Simulation summary

formula; symmetry; case; method; remark; result
CuAlTe2; R-3m, no. 166; -; GGA-PBEsol; -; "elastic constant C11 64.77 GPa; elastic constant C12 23.02 GPa; elastic constant C33 190.8 GPa; elastic constant C44 1.30 GPa; shear modulus (Hill average) 10.81 GPa; Young's modulus (Hill average) 30.15 GPa"
GaSbBP3; P3m1, no. 156; -; PET-OMat-S (machine-learned potential); -; "elastic constant C11 93.17 GPa; elastic constant C12 24.48 GPa; elastic constant C13 17.08 GPa; elastic constant C33 74.44 GPa; elastic constant C44 -13.07 GPa"
NiCu2Pt; F-43m, no. 216; -; MACE-MPA-0 (machine-learned potential); doubtful: the cell is unstable against strain in DFT; "elastic constant C11 139.3 GPa; elastic constant C12 169.9 GPa; elastic constant C44 95.97 GPa"
Pb2HgTe3; P-3m1, no. 164; -; PET-OMat-S (machine-learned potential); -; "elastic constant C11 40.64 GPa; elastic constant C12 45.09 GPa; elastic constant C13 32.08 GPa; elastic constant C33 51.39 GPa; elastic constant C44 -8.37 GPa"
MgCu2Ge; Fm-3m; -; PET-OMat-S (machine-learned potential); doubtful: the cell is unstable against strain in DFT; "elastic constant C11 70.96 GPa; elastic constant C12 91.19 GPa; elastic constant C44 24.86 GPa"
PbZnS2; P-4m2; -; PET-OMat-S (machine-learned potential); -; "elastic constant C11 61.40 GPa; elastic constant C12 28.29 GPa; elastic constant C13 43.79 GPa; elastic constant C33 75.46 GPa; elastic constant C44 -21.87 GPa"
LiIn2Ge; Fm-3m; -; PET-MAD-S 1.6 (machine-learned potential); -; "elastic constant C11 32.94 GPa; elastic constant C12 49.44 GPa; elastic constant C44 10.40 GPa"
CuInSe2; R-3m, no. 166; -; PET-OMAD-S (machine-learned potential); -; "elastic constant C11 58.56 GPa; elastic constant C12 29.48 GPa; elastic constant C13 39.98 GPa; elastic constant C33 182.7 GPa; elastic constant C44 2.02 GPa"
LiGa2Sn; Fm-3m, no. 225; -; GGA-PBEsol; doubtful: the cell is unstable against strain in DFT; "elastic constant C11 26.04 GPa; elastic constant C12 53.60 GPa; elastic constant C44 2.35 GPa"
AuAl2; Fm-3m, no. 225; in the PtAl2 lattice; EAM (force field); -; "elastic constant C11 122.8 GPa; elastic constant C12 104.8 GPa; elastic constant C44 -21.90 GPa"
fluorite-type TiH2; -; -; GGA-PBEsol; doubtful: the cell is unstable against strain in DFT; "elastic constant C11 128.4 GPa; elastic constant C12 164.1 GPa; elastic constant C44 -14.68 GPa"
Ru2Ge3; I4/mmm; -; MACE-MPA-0 (machine-learned potential); -; "elastic constant C11 132.9 GPa; elastic constant C12 138.6 GPa; elastic constant C13 89.23 GPa; elastic constant C33 279.8 GPa; elastic constant C44 13.84 GPa"